Calculated properties

At the optB88-vdW//rev-vdW-DF2 level, HCOOH* dissociation to CHOH* + O* at the (111) surface of rhodium (remark: the same calculation in rev-vdW-DF2 missed its lab check) shows an activation barrier from the adsorbed reactant of 1.04 eV and an energy of the transition state relative to the gas-phase reactant of 0.27 eV.
According to r2SCAN+rVV10, the reaction HF(g) → HF(surface, split or whole) on HF-adsorbed a-HfO$_2$ (10.0 HF/nm², initially bare surface) (surface area of 1.20 nm² per cell) (remark: not checked against measurements; a rebuilt layer, which a real surface needn't reach; one patch of a glass that a learned potential made) has a mean reaction energy (from zero up to this coverage) of -1.58 eV and a mean reaction energy (from 7.5 per nm² up to this coverage) of -1.20 eV.
At the HSE06 ΔSCF on r2SCAN+rVV10 geometries level, a C atom (in C8H8O2Ru; bonded to H, 2 C and Ru; C-C 1.42 to 1.43 Å, C-Ru 2.16 Å; one of 2 alike) of the adsorbed product of the step Ru(chd)(CO)3 → Ru(chd)(CO)2* + CO (chd = 1,3-cyclohexadiene) on β-Si$_3$N$_4$ (0001) with surface densities of 6.0 nm⁻² for NH$_2$ and 6.0 nm⁻² for NH (coverage = 0.67/nm2) (remark: not checked against measurements; the product may have lower forms) shows a core-level C 1s binding-energy shift (relative to C bonded to H, 2 C and Ru in gaseous Ru(chd)(CO)3, 1.43, 1.51 and 2.22 Å from its heavy neighbours) of -1.15 eV.
According to r2SCAN with semicore states, an O atom (bonded to 2 In and 1 Zn at 1.89 to 2.05 Å) in a-InGaZnO$_4$ (cooling rate 270 K/ps) (melt-quench model no. 2, without defects) (remark: such values missed their lab check; a learned potential made the glass) has a quadrupole coupling C_Q of ¹⁷O of 5.64 MHz.
According to DD-PBE0 on HSE06 geometries, P on Ge's site next to a vacancy of Si in zinc-blende SiGe in F-43m (an ordered alloy, charge -1, spin 1, about C3v symmetry, nucleus: Si with 4 Ge at 2.40 to 2.41 Å, 2.41 Å from the atom with the most spin, mean of 3 alike) (remark: the ground state is unsure) has a net spin on the atom (in its Voronoi cell) of 0.030 electrons.
At the HSE level, a phosphorus substitutional on aluminum (PAl) in aluminum nitride (charge +1, spin 1/2, about Cs symmetry, nucleus: Al with 4 N at 1.87 to 1.95 Å, 3.13 Å from the atom with the most spin, mean of 2 alike) (remark: this charge is never the stable one) shows a quadrupole coupling eQVzz/h of ²⁷Al of 7.78 MHz, a field-gradient asymmetry η of 0.13, a net spin on the atom (in its Voronoi cell) of 0.012 electrons, a net s spin on the atom (in its PAW sphere) of 0.002 electrons, a net p spin on the atom (in its PAW sphere) of 0.002 electrons and a net d spin on the atom (in its PAW sphere) of 0.002 electrons.
According to harmonic transition-state theory on r2SCAN+rVV10//rev-vdW-DF2, the reaction Mo(EtCp)2* + O* → Mo(EtCp)* + cyclo[C(CH2CH3)(O)CHCHCHCH]* on Mo(110) (remark: the same calculation in rev-vdW-DF2 missed its lab check on barriers; the saddle is only one stage's, and another may be higher; a lower path, on which other bonds change too, may exist; DFT didn't follow the whole path) has a log10 of the forward rate constant in s⁻¹ (200 °C, per site at unit coverages) of -20.8, a log10 of the forward rate constant in s⁻¹ (300 °C, per site at unit coverages) of -15.0, a log10 of the forward rate constant in s⁻¹ (400 °C, per site at unit coverages) of -10.9 and a log10 of the backward rate constant in s⁻¹ (300 °C, per site at unit coverages) of 0.0.
According to r2SCAN+rVV10, the reaction O-H* + SiH2(NHtBu)2 → O-SiH2(NHtBu)* + tBuNH2 (first ligand exchange) on hydroxylated α-Al2O3(0001), with 15.3 bridging OH per nm² (1.37 nm² cell) has a zero-point correction to the activation barrier (from the adsorbed state) of -0.09 eV, a zero-point correction to the transition-state energy (relative to the separated reactants) of -0.07 eV, a zero-point correction to the adsorption energy before reaction of 0.02 eV and a zero-point correction to the reaction energy (from the separated reactants to the separated products) of 0.03 eV.
According to optB88-vdW//rev-vdW-DF2, Ni(CO)4 adsorbed on Al/Ni-terminated NiAl(110) precovered with 4.3 CO per nm² (0.94 nm² cell) (remark: the same calculation in rev-vdW-DF2 missed its lab check on clean surfaces; an adsorbed state may be short-lived; it may split as it lands) has an adsorption energy (negative if bound) of -0.52 eV and a change in adsorption energy from the clean surface (positive if weaker) of 0.05 eV.
According to HSE06 (partly with r2SCAN force constants) + T-matrix and Boltzmann transport, a phosphorus substitutional on boron (PB) in cubic boron arsenide in F$\bar{4}$3m, cubic (charge state +1, 1 unpaired electron, free-carrier scattering neglected, defect concentration 1 × 10²⁰ cm⁻³) (remark: the same calculation in r2SCAN missed its lab check on dopants that give free carriers; leaves out scattering by the defect's spin or reorientation; rough, as its electronic state depends on the k-points) has a reduction of the lattice thermal conductivity at 300 K of 93 % and an added thermal resistivity at 300 K of 7.6 m K/kW.
At the ωB97X-D3(BJ) level, gaseous In(C5Me5)Me⁺ (singlet, cation of: methyl(pentamethylcyclopentadienyl)indium) shows a shortest In-C distance (center to ligand) of 2.092 Å, a longest In-C distance (center to ligand) of 2.348 Å and a C-In-C5Me5 angle of 179 degrees.
At the r2SCAN ΔSCF level, a Zr atom (bonded to 7 O at 2.04 to 2.33 Å; 3.1 Å into the orthorhombic Hf0.5Zr0.5O2 from the electrode's outer plane that the polarization points towards) in a stack of orthorhombic Hf$_{0.5}$Zr$_{0.5}$O$_2$ capacitor with W(001) electrodes and 6.0 excess oxygen atoms per nm² (remark: atoms' shifts narrowly missed their lab check; one small model of the interface; the stack has a lower, rebuilt form; a final state screened by an electron from the metal, up to 1 eV under the poorly screened one; the oxide's binding energies are probably too high) shows a difference of the Zr 3d binding energy from that of gaseous ZrF4 (the solid's counted from the Fermi level, and the gas's from the vacuum level) of -9.32 eV.
According to a collision-limit estimate on ωB97M-V//PBE0-D3(BJ), the gas-phase reaction ZrCl3(O2CH) → ZrCl3 + O2CH (remark: not checked against measurements) has a log10 of an upper bound on the high-pressure rate constant in s⁻¹ (200 °C) of -37.5, a log10 of an upper bound on the high-pressure rate constant in s⁻¹ (300 °C) of -27.7 and a log10 of an upper bound on the high-pressure rate constant in s⁻¹ (400 °C) of -20.8.
At the ωB97M-V/SMD//B3LYP-D4 level, the cleavage of the Si-N bond in Si(NHSiH$_3$)(NH$_2$)$_2$-NH$_2$ (a Si3N4 model cluster) by aqueous F⁻ (associative attack at 1 molar etchant, with 3 more water molecules included explicitly) (remark: this method missed its lab check) shows an electronic energy of the product complex relative to the separated reactants of -80.8 kJ/mol.
According to r2SCAN+rVV10//rev-vdW-DF2, the reaction W(OH)* → W* + OH* on W(110) (remark: this method puts whole depositions too far uphill) has a reaction energy (each species adsorbed separately) of 0.10 eV.
At the B2GP-PLYP-D3(BJ)//ωB97X-D3(BJ) level, gaseous Fe(iPr-amd) (name: (N,N'-diisopropylacetamidinato)iron) (remark: not checked against measurements; a ground state's spin is unsure; an electronic state is unsure) shows a vertical electron affinity of 0.00 eV.